RPA+rSE@PBEsol//r²SCAN+rVV10 predicts that SiCl4 adsorbed on α-quartz SiO2(10-10) with 7.6 vicinal silanols per nm² (undissociated, 0.76 molecules/nm²) (remark: not checked against measurements) has a ΔE_ads (negative means binding) of -0.35 eV.